Simulation summary

clean m-HfO2(001), Si atom (in Cl3Si; bonded to 3 Cl, and to O of the surface) of reacted SiCl4 (split into Cl3Si (on Hf and O) and Cl (on Hf)), surface coverage 0.95 nm⁻² by r2SCAN on r2SCAN+rVV10 geometries (remark: the surface is metastable, as it has a lower form; includes a rearrangement of the slab; other products may be lower) → ground-state partial charge on Si from Bader analysis 2.99 e, net Bader charge of the core-ionized silicon atom, core-hole charge included 2.64 e, increase in the adsorbate's Bader electron population with the core hole (an overestimate of the charge transfer) 0.29